r2SCAN meta-GGA predicts that Cr1 N4 Zn3 in Pmn2$_1$ has a Bader volume averaged over Zn sites of 10.4 Å3, a Bader volume averaged over Cr sites of 7.5 Å3 and a Bader volume averaged over N sites of 12.9 Å3.